DFT results

At the B3LYP-D4/C-PCM with no outer waters level, [Ta(C6H6NO6)(OH)2(H2O)] (solvent: water) (pentagonal bipyramidal, singlet, ligand bound by 1 amine N and 3 carboxyl O; ligand, in any protonation state: nitrilotriacetate) shows a shortest Ta–O(carboxyl) bond length of 2.031 angstrom, a d_max(Ta–O_carboxyl) of 2.117 angstrom, a Ta–N_amine bond distance of 2.404 angstrom, a minimum Ta–OH bond distance of 1.890 angstrom, a maximum Ta–O bond length to a hydroxide ligand of 1.954 angstrom and a tantalum–water bond length of 2.199 angstrom.